DFT results

We ran DFT-r2SCAN on a neutral C monovacancy (next to 6 Zr) in ScZrSnC in P-3m1 (vs. pure elements, 32 atoms/cell) and found that its energy of formation is 3.4 eV. When a neutral interstitial F atom in GaAl3As3Sb in Pmm2 (vs. pure elements, 32 atoms/cell) is calculated with DFT-r2SCAN, the energy of formation is -3.0 eV.